[r2SCAN] intermetallic Co2PtFe8 (C2/m, no. 12): net moment = 2.43 μB/atom
[r2SCAN+rVV10] Pb2H7NS (Cc, no. 9): mean electron mass = 0.35 m_e
[PET-OMat-S (machine-learned potential)] Rb4ZnCdGeSn (Cm, no. 8), Cm order with 67% unlike pairs: volume = 39.9 Å³/atom
[PBE] intermetallic Er3Y5Mn2Pt2 (I-4m2, no. 119): lattice constant a = 9.536 Å, lattice constant c = 13.51 Å
[LDA] Mo2Si (molybdenum silicide) (P-31m, no. 162) (remark: doubtful: it includes the strain energy of another functional's geometry): energy of formation = 0.30 eV/atom
[r2SCAN] α-wolfram: density of states within about 0.2 eV of the Fermi level = 0.399 states/eV per atom, mean Fermi velocity = 8.564 10⁵ m/s, energy relative to the Pm-3n structure = -112.0 meV/atom
[HSE06+D3] C4H8N2O4 (C2/m, no. 12) (remark: doubtful): mean electron mass = 1.71 m_e
[r2SCANh] C10H10Cl2CdN6O2 (P-1, no. 2), -1.2% biaxial strain in the (001) plane: calculated smallest direct gap = 3.723 eV
[PBEsol] Sc2Ni6B (scandium nickel boride) (Fm-3m, no. 225), +2.4% uniaxial strain along [110], other dimensions held: density of states within about 0.2 eV of the Fermi level = 0.661 states/eV per atom, energy relative to the unstrained cell = 3.350 meV/atom, uniaxial stress, positive in tension = 4.232 GPa
[SOGGA11] SnSb2O6 (C2/c, no. 15), -1.6% biaxial strain in the (001) plane: energy relative to the unstrained cell = 5.161 meV/atom, mean in-plane stress, positive in tension = -3.379 GPa
[PBEsol] Ta2Si (ditantalum silicide) (I4/mcm, no. 140), +1.6% uniaxial strain along [110]: volume = 15.9 Å³/atom
[MACE-MPA-0 (machine-learned potential)] TaCo4Al5 (P4/mmm): shear modulus (Hill average) = 103.0 GPa, Young's modulus (Hill average) = 261.3 GPa, elastic constant C11 = 301.6 GPa, elastic constant C12 = 132.9 GPa, elastic constant C13 = 139.5 GPa, elastic constant C33 = 269.6 GPa